Simulation summary

Sc5Pt4Zn [P4/mmm] by r2SCAN meta-GGA => volume 17.9 Å³ per atom
NTiY3 [Pm-3m, No. 221] by PBEsol+SOC (remark: doubtful: the run may have ended in a false, metastable or unconverged electronic or spin state) => density of states within about 0.2 eV of the Fermi level 1.634 states/eV per atom, largest spin moment on one atom 0.002 μB
Pb4SSeTe2 [P4/mmm, No. 123] by r2SCAN meta-GGA => volume 31.7 Å³ per atom
YCu2Sn2 [P4/nmm] by DFT-LDA => density of states within about 0.2 eV of the Fermi level 0.333 states/eV per atom
Ni2CuSn [Fm-3m], +4.5% shear strain between [110] and [001] by v2-sregTM => density of states within about 0.2 eV of the Fermi level 0.537 states/eV per atom, mean Fermi velocity 6.206 10⁵ m/s
BaCd3Mg2 [P4/mmm, No. 123] by GGA-PBEsol => formation energy -0.17 eV per atom
FeInRuTa [F-43m, No. 216] by MACE-MPA-0 (machine-learned potential) => volume 15.5 Å³ per atom
Co4MnTi [F-43m, No. 216] by GGA-PBEsol => formation energy -0.17 eV per atom
H3LiO2 [C2/m, No. 12], +1.5% biaxial strain in the (001) plane, other dimensions held by HSE06+D3 => computed band gap 6.73 eV
Br4Cl2IrK2 [I4/mmm, No. 139] by GGA-PBEsol => formation energy -1.12 eV per atom
MnPt6Rh [I4/mmm, No. 139] by GGA-PBEsol => lattice constant a 5.495 Å, lattice constant c 7.742 Å, density 18.87 g/cm³, mean distance to the nearest neighbour 2.742 Å
Cl5La3O4Ti [Pnma, No. 62], -3% biaxial strain in the (100) plane by GGA-PBEsol => volume 18.3 Å³ per atom
Co7Fe2 [P-62m, No. 189] by GGA-PBEsol => density of states within about 0.2 eV of the Fermi level 0.878 states/eV per atom, spin polarisation near the Fermi level -19.46 %, largest spin moment on one atom 2.285 μB
Ag2Te [Cmcm, No. 63] by PET-OMAD-S (machine-learned potential) => shear modulus (Hill average) 9.68 GPa, Young's modulus (Hill average) 25.96 GPa, Poisson's ratio (Hill average) 0.341, longitudinal speed of sound in a polycrystal 2.295 km/s, transverse speed of sound in a polycrystal 1.128 km/s, elastic Debye temperature 129.0 K [expt.: Ag2Te (α, monoclinic, P21/c): Debye temperature = 150 K (80 K)]
Al2GaNi4Y [R-3m, No. 166] by r2SCAN meta-GGA => elastic constant C33 163.6 GPa, elastic constant C44 61.72 GPa, Poisson's ratio (Hill average) 0.289, longitudinal speed of sound in a polycrystal 5.688 km/s, transverse speed of sound in a polycrystal 3.098 km/s, elastic Debye temperature 423.6 K
InLi2Pr [Fm-3m, No. 225] by SevenNet-l3i5 (machine-learned potential) => volume 21.8 Å³ per atom
H7N3O2Si2 [P-1, No. 2] by HSE06+D3(BJ) => mean electron effective mass 2.45 electron masses
Cu2Sb2Th [P-3m1, No. 164], +0.75% biaxial strain in the (0001) plane by HSE06 hybrid DFT => density of states within about 0.2 eV of the Fermi level 0.074 states/eV per atom
PdRh5 [P-3m1, No. 164] by HSE06 hybrid DFT => computed band gap 0.00 eV
C34H54Te2 [P-1, No. 2] by rVV10 (remark: doubtful: the cell isn't fully relaxed) => hole mass (harmonic mean over directions) 1.685 m_e
Cs4K2PSb [P-6m2, No. 187], -1% uniaxial strain along [0001] by r2SCAN meta-GGA (remark: doubtful) => hole mass (harmonic mean over directions) 1.506 m_e
Ruddlesden–Popper Sr3V2O7 [I4/mmm], +3.6% uniaxial strain along [100] by WC => net magnetic moment 0.12 μB per atom
CaNiSn [P4/nmm, No. 129], +2% uniaxial strain along [001], other dimensions held by r2SCAN meta-GGA => density of states within about 0.2 eV of the Fermi level 0.707 states/eV per atom, energy relative to the unstrained cell 2.199 meV/atom, uniaxial stress, positive in tension 1.705 GPa
TaW2Rh [Fm-3m] by PET-OMat-S (machine-learned potential) => bulk modulus 230 GPa